Computed values

formula	case	theory	remark	result
SiO2 (amorphous, Si-CH3 coverage 4.1 nm⁻²)	F atom (bonded to Si of the surface) of reacted NF3 (split into CH3F2N (with CH3 from the slab, with no bond to the surface) and F (on Si)), surface coverage 0.69 nm⁻²	PBEsol ΔSCF on r2SCAN+rVV10 geometries	its lab check passed, but had no case like this; one small patch, and a learned potential made the glass; other products may be lower	F 1s BE (vs. E_vac of the adsorbate-free surface, one-point calibration to experiment) 691.83 eV
clean monoclinic HfO2(001) surface	F atom (in F5W; bonded to W; one of 2 alike) of reacted WF6 (split into F5OW (with O from the slab, on Hf) and F (on Hf)), surface coverage 0.95 nm⁻²	r2SCAN ΔSCF on r2SCAN+rVV10 geometries	its lab check passed, but had no case like this; the surface is metastable, as it has a lower form; other products may be lower; less sure, as electrons probably drifted into a level that the hole pulls down	F 1s BE (vs. E_vac of the adsorbate-free surface, one-point calibration to experiment) 692.29 eV
hydroxylated α-Al2O3(0001) slab carrying 15.3 bridging OH groups per square nanometer of surface	F atom (bonded to P) of intact adsorbed PF5, surface coverage 0.73 nm⁻²	HSE06 ΔSCF on r2SCAN+rVV10 geometries	its lab check passed, but had no case like this; at best metastable, as a reacted form is lower; a bond of the surface opens	F 1s BE (vs. E_vac of the adsorbate-free surface, one-point calibration to experiment) 690.82 eV
Ru(0001), with a quarter layer of O in hcp hollows (2×2)	F atom (bonded to 3 Ru of the surface) of reacted CF (split into CO (with O from the slab, on Ru) and F (on Ru)), coverage 0.99 per nm²	r2SCAN ΔSCF on r2SCAN+rVV10 geometries	its lab check passed, but had no case like this; other products may be lower	Fermi-referenced F 1s XPS binding energy calibrated to a single measured peak 683.04 eV
gaseous iodine pentafluoride (IF5)	F atom (bonded to I; F-I 1.89 Å; one of 4 alike), isolated molecule	HSE06 ΔSCF on r2SCAN+rVV10 geometries	-	F 1s CEBE (vs. vacuum, calibrated to one measured line) 692.80 eV; F 1s binding energy shift relative to F bonded to H in gas-phase HF -1.51 eV
gaseous bis(hexafluoroacetylacetonato)palladium (Pd(hfac)2)	F atom (bonded to C; one of 12 alike), isolated, in vacuum	r2SCAN ΔSCF on r2SCAN+rVV10 geometries	its lab check passed, but lacked some of these elements	F 1s CEBE (vs. vacuum, calibrated to one measured line) 694.25 eV; F 1s binding energy shift relative to F bonded to H in gas-phase HF -0.06 eV; F 1s XPS shift due to initial-state effects, relative to H-bound F in HF vapor 1.71 eV; final-state contribution to the F 1s core-level shift relative to F bonded to H in gas-phase HF -1.77 eV
Mo(110) with half a monolayer of O adsorbed at three-fold hollows in a (2×1) pattern	F atom (bonded to 3 Mo of the surface) of reacted SiF4 (split into F3Si (on O) and F (on Mo)), surface coverage 0.89 nm⁻²	r2SCAN ΔSCF on r2SCAN+rVV10 geometries	its lab check passed, but had no case like this; other products may be lower	Fermi-referenced F 1s XPS binding energy calibrated to a single measured peak 684.37 eV
Si4O5N2 on (001)-oriented Si	added F atom (bonded to 1 Si at 1.58 Å; 2.9 Å into the amorphous Si4O5N2 from the interface) at a Si dangling bond (backed by two N and one O) with added F (charge 0; 2.4 Å into the amorphous Si4O5N2 from the interface) in a stack	HSE06 ΔSCF	atoms' shifts narrowly missed their lab check; one small model of the interface	Si-VBM-referenced F 1s binding energy Eb with single-line calibration to experiment 685.93 eV